Calculated properties

LiAgB₂C₂ [#164]
functional: r²SCAN
formation energy: -0.06 eV per atom